Calculated properties

| Crystal | Space group | Case | Functional | Remark | Conduction-band effective mass [m0] |
|---|---|---|---|---|---|
| Y3InS6 | Cmc21 | -2.25% uniaxial strain along [100], other dimensions held | DFT (PBEsol) | - | 0.77 |
| C2H6Zn | P21/c | - | HSE06+D3 | - | 0.62 |
| Hf2SnSSe5 | P3m1 | -2% biaxial strain in the (0001) plane | HSE06+D3 | - | 0.40 |
| Al1 Ga3 O8 Zn2 | No. 166 | [1$\bar{1}$00]–[0001] shear strain: +5.4% | DFT-LDA | - | 0.26 |
| Ga1 Hf2 O6 Rb1 | No. 123 | +1.5% (110) biaxial strain | r2SCAN meta-GGA | - | 0.48 |
| C$_2$H$_6$Se$_2$ | No. 19 | - | vdW-DF2 | doubtful | 0.98 |
| ordered Mg$_{0.5}$Cd$_{0.5}$S | No. 156 | - | MS1 | - | 0.23 |
| Pb6CdTe7 | I4/mmm | - | r2SCAN meta-GGA | - | 0.19 |
| pyrite-type GeN$_2$ | No. 205 | - | DFT (PBEsol) | - | 0.51 |
| H6 Ir1 Y1 | No. 166 | - | TASK | - | 0.61 |
| In3 Lu1 O8 Sr2 | No. 166 | - | r2SCAN meta-GGA | - | 0.32 |
| F1 Na3 Te1 | No. 221 | - | revTPSS | - | 0.24 |